| crystal | space group | theory | result |
|---|---|---|---|
| Hg2ZnTe3 | Imm2 | DFT-r2SCAN | net magnetization 0.00 μ_B/atom |
| Cu3InO6 | Cmmm | r²SCAN+U | ΔHf -0.86 eV atom⁻¹ |